First-principles data

When Li substituting for Cu in delafossite LaCuO2 in R-3m (1 in 8) is calculated with DD-RSH-CAM (remark: doubtful: the k-points may have missed a band edge, or a crossing of bands), the calculated largest Eg near the Fermi energy is 4.949 eV and the calculated HOMO-LUMO gap is 4.949 eV.

We ran r2SCAN+SOC on the (110) surface of AgInBi in F-43m (9.6 Å film) and found that its surface energy σ is 0.4 J/m².

When the (10-10) surface of Pd2Ag7 in P-31m (12.8 Å film) is calculated with PBEsol (remark: doubtful), the average DOS within approximately ±0.2 eV of the Fermi level is 0.400 states/eV per atom.

We ran r²SCAN on the (11-20) face of Y₄C₂Te in R-3m (5.5 Å film) and found that its E_vac − EF is 3.1 eV.

We ran r²SCAN on TiNbMn₄ in P-3m1 (remark: doubtful: the cells may be in different spin or electronic states, so their differences needn't come from the stated change) and found that its C33 is 375.1 GPa and its C44 is 51.62 GPa.

We ran SCAN+rVV10 on Zn₆GeO₈ in Fm-3m and found that its E_form is -1.7 eV atom⁻¹.

When the Sn_{P} defect (site 1 of 5) in ordered In₀.₃₇₅Ga₀.₆₂₅P in Amm2 (1 in 16) is calculated with r²SCAN, the calculated largest Eg near the Fermi energy is 0.393 eV and the calculated HOMO-LUMO gap is 0.000 eV.

We ran r²SCAN on Mn6Fe6CoNi2 in Cm (remark: doubtful: the cell isn't fully relaxed) and found that its calculated E_gap is 0.0 eV.

We ran PBEsol on the (110) surface of Rb2OsF6 in Fm-3m (12.2 Å film) and found that its E_vac − EF is 4.3 eV.

We ran HSE06 on the (100) face of WNiAl in Cmmm (8.1 Å film) (remark: doubtful: it includes the strain energy of another functional's geometry) and found that its surface energy σ is 2.5 J/m².

When the (110) face of Ti₂TaZn in P4/mmm (4.5 Å film) is calculated with PBEsol, the average DOS within approximately ±0.2 eV of the Fermi level is 1.206 states/eV per atom.

When the (11-20) face of KIrF₆ in R-3m (15.2 Å film) is calculated with HISS, the ionization potential (IP) is 9.6 eV.

We ran HSE06 on Fe₂RuB₃ in R32 and found that its E_form is 0.2 eV atom⁻¹.

When the (110) face of CoAg₃Zn₄ in P4/mmm (8.0 Å film) is calculated with r²SCAN, the E_vac − EF is 4.4 eV.

When GeSi₅ in P2/c is calculated with PET-OMat-S (machine-learned potential), the E_form is 0.0 eV atom⁻¹.

When ordered Ga₂P₀.₅Sb₀.₅Bi in P-42m is calculated with PBEsol+D3(BJ), the average DOS within approximately ±0.4 eV of the Fermi level is 0.078 states/eV per atom and the excess enthalpy over a mechanical mixture of P-43m Ga₄PBi₃ and P-43m Ga₄PSb₃ is 3.719 meV per atom.

When the (001) face of Co₄InO₈ in F-43m (12.2 Å film) is calculated with PBEsol, the average DOS within approximately ±0.2 eV of the Fermi level is 0.689 states/eV per atom, the spin polarisation of the electronic states near the Fermi level is -62.51 % and the largest local magnetic moment (spin contribution) is 0.378 μ_B.

We ran r²SCAN on the (110) face of Co₂ZnAl₃ in P4/mmm (6.1 Å film) and found that its magnetic moment per atom is 0.3 μB per atom.

When Sr₆Te₂SeI₆ in C2/m is calculated with HSE06+D3, the cell volume per atom is 42 Å3/atom.

When a (10-10) film of Sc3RhNi2Sn3 (about 13 Å thick (on the ordered crystal's own axes), with Hf for the outermost Sc) is calculated with r²SCAN, the E_vac − EF is 4.2 eV.

We ran r²SCAN on the Sr_{Pt}[0] defect (site 1 of 3) in Sr₂Pt₄Zn₃In in P-4m2 (30-atom cell, from the pure elements) and found that its formation energy E_f is 2.4 eV.

When the (110) face of Ti₃MnPd₄ in P4/mmm (4.4 Å film) is calculated with PBEsol (remark: doubtful), the mean NN distance is 2.478 Å, the extent of the slab's atomic coordinates along the surface normal is 2.265 Å and the minimum interatomic distance is 2.408 Å.

We ran r²SCAN on the Nb_{Se}[0] defect in Nb₄InTe₄Se₄ in F-43m (52-atom cell, from the pure elements) (remark: doubtful: the cells may differ in a second way, such as a distortion that only some of them made, so their differences needn't come from the stated change) and found that its formation energy E_f is 3.6 eV.

We ran HSE06 on ordered InP₀.₈₇₅As₀.₁₂₅ in Amm2 and found that its calculated largest Eg near the Fermi energy is 1.230 eV and its calculated HOMO-LUMO gap is 1.230 eV.

When GaAl4P2As3 in I-4m2 is calculated with LDA, the harmonic mean of the directional hole effective masses is 0.242 m₀.

When the Si_{Sn}[0] defect (site 1 of 2) in SnSi₅ in P3m1 (36-atom cell, Sn-rich) is calculated with r²SCAN, the formation energy E_f is -0.9 eV.

We ran HSE06 on ordered Zn₀.₇₅Cd₀.₂₅SiAs₂ in C2 and found that its average bond length from Zn to its 4 closest atoms is 2.483 Å and its average bond length from Cd to its 4 closest atoms is 2.596 Å.

When ordered Sr₀.₂₅Ca₀.₇₅ZrO₃ in Pm is calculated with HSE06, the median energy of optical excitations is 10.06 eV.

When the Ag_{Ca} defect in ordered CsCaP₀.₅As₀.₅ in P4mm (1 in 8) is calculated with PET-OMat-S+D3(BJ) (machine-learned potential), the substitutional energy is 2.4 eV.

When the (110) face of Pt₄AuCu in P4/mmm (9.8 Å film) is calculated with PBEsol, the E_vac − EF is 5.6 eV.

We ran r²SCAN on a sheet of WMoS2Te2 (remark: doubtful) and found that its ionization potential (IP) is 4.5 eV.

We ran HSE12s on the V_{Pb}[0] defect (site 2 of 6) in Pb₆SnS₃Se₄ in P1 (28-atom cell) and found that its calculated largest Eg near the Fermi energy is 0.706 eV and its calculated HOMO-LUMO gap is 0.706 eV.